interstitial hydrogen near the interface between amorphous Y2O3 and the underlying amorphous SiO2, within amorphous Y2O3, 3.8 Å off interface 1, attached to 1 O in charge state q = +2, to 3 Y in charge state q = -1
functional: TASK
remark: one site in one model; shallow levels aren't counted; its depth differs with its charge
stable charge state at the a-Y2O3 VBM: 1 e
stable charge state at the CBM of amorphous Y2O3: -1 e